Calculated properties

1. junction between AlxGa1−xN (x = 0.8125) and AlN on a (0001) Al0.8125Ga0.1875N substrate: HSE06+SOC (remark: this method failed a lab check: barrier for holes) valence band offset of the first layer with respect to the second layer 0.074 eV
2. In0.6875Al0.3125As/Al0.1875Ga0.8125As0.375Sb0.625 on InAs(001): HSE06+SOC valence band offset of the first layer with respect to the second layer -0.480 eV, computed band gap Eg of the first layer 0.749 eV
3. Ba0.5Sr0.5HfO3/Ca0.5Pb0.5SnO3 on PrScO3(001): a dielectric-dependent hybrid+SOC valence band offset of the first layer with respect to the second layer -1.139 eV, computed band gap Eg of the first layer 6.011 eV, computed band gap Eg of the second layer 3.302 eV
4. junction between In0.5625Ga0.4375P0.9375Sb0.0625 and ZnS1−xSex (x = 0.625) on a (110) GaAs substrate: HSE06+SOC valence band offset of the first layer with respect to the second layer 0.858 eV, computed band gap Eg of the first layer 1.603 eV, computed band gap Eg of the second layer 2.407 eV